First-principles data

HISS gives Ge4Ni2TiZr [#99] a density of states within about 0.2 eV of the Fermi level of 0.343 states/eV per atom, a shear modulus (Hill average) of 78.52 GPa, a Young's modulus (Hill average) of 198.2 GPa, an elastic constant C11 of 232.2 GPa, an elastic constant C12 of 91.63 GPa and an elastic constant C13 of 98.05 GPa.